When SiCl4 adsorbed on Si-terminated Mo3Si(110) precovered with 14.8 F per nm² (1.35 nm² cell) is calculated with rev-vdW-DF2 (remark: this method missed its lab check on clean surfaces; the surface itself rearranges; the layer has a lower arrangement that the search missed; may include a further rebuilding of the surface), the adsorption energy ΔE_ads (exothermic negative) is -0.35 eV and the adsorption energy relative to that on the clean surface (positive = destabilized) is 0.08 eV.

When SiH3Cl(ads) on (Ni,Si)-terminated NiSi(111) with Cl preadsorbed at 6.9 nm⁻² (1.16 nm² surface supercell) is calculated with r2SCAN+rVV10//rev-vdW-DF2 (remark: the same calculation in rev-vdW-DF2 missed its lab check on clean surfaces), the adsorption energy ΔE_ads (exothermic negative) is -0.34 eV and the adsorption energy relative to that on the clean surface (positive = destabilized) is 0.03 eV.

When AlH2(N(CH3)2) adsorbed on Al/Ru-terminated RuAl(110) is calculated with RPBE//rev-vdW-DF2 (remark: the same calculation in rev-vdW-DF2 missed its lab check), the adsorption energy ΔE_ads (exothermic negative) is -3.16 eV and the formation energy (reference phases: Al(s), CH4(g), NH3(g), H2(g)) is -0.39 eV.

When RhCl3 adsorbed on Si-terminated MnP-type RhSi(011) (axes b < a < c) precovered with 7.6 CH3 per nm² (1.58 nm² cell) is calculated with rev-vdW-DF2 (remark: this method missed its lab check on clean surfaces; the layer rearranges into a higher form than its reference, and a lower one may exist; the search may have missed a lower arrangement of the layer), the adsorption energy ΔE_ads (exothermic negative) is -2.55 eV.